Simulation summary

PBEsol gives Sn2SeO5 (P-421c) a frequency of the lowest Γ-point optical mode (negative values denote imaginary frequencies) of 22.40 cm-1.